Computed values

formula, system, theory, result
gaseous PtCl2(cod), "name: dichloro(1,5-cyclooctadiene)platinum", ωB97X-D3(BJ), "Hirshfeld charge on the Pt atom 0.42 e; Hirshfeld charge on each Cl atom -0.32 e; Hirshfeld charge on the 1,5-cyclooctadiene ligand 0.20 e"
gaseous Pt(NH2)(acac), name: (acetylacetonato)(amido)platinum, ωB97X-D3(BJ), Hirshfeld charge on the Pt atom 0.25 e; Hirshfeld charge on the amido ligand -0.09 e; Hirshfeld charge on the acetylacetonato ligand -0.16 e